Simulation summary

* amorphous InGaZnO4, In atom (bonded to 5 O at 2.07 to 2.18 Å), defect-free, melt-quenched sample 2: LAK on r²SCAN geometries (remark: such values missed their lab check, which had only other elements; a learned potential made the glass) ¹¹⁵In NQCC (C_Q) -157 MHz
* amorphous InGaZnO_x (In/Ga/Zn molar ratio 2/2/1), In atom (neighbours O at 2.11, 2.12, 2.17, 2.34 and 2.39 Å; H at 1.89 Å; nearest metal Zn at 2.94 Å; 1.89 Å from the defect) at interstitial H (charge -1; as H on metal; nearest metals In at 1.9 Å, In at 2.0 Å, In at 2.2 Å, Zn at 2.9 Å and Ga at 3.2 Å): HSE06 on r²SCAN geometries (remark: such values missed their lab check, which had only other elements; a learned potential made the glass; usually not the lowest form at this charge) ¹¹⁵In NQCC (C_Q) -177 MHz, η (EFG) 0.59
* amorphous In-Ga oxide (In:Ga = 3:1), In atom (bonded to 5 O; 3.56 Å from the defect) at an O vacancy (charge +2; the missing O was bonded to 3 In and 1 Ga; nearest metals In at 2.4 Å, In at 2.4 Å, In at 2.7 Å, Ga at 3.0 Å and Ga at 3.5 Å): HSE06 on r²SCAN geometries (remark: such values missed their lab check, which had only other elements; a learned potential made the glass; includes a lasting rearrangement of the glass) ¹¹⁵In NQCC (C_Q) -333 MHz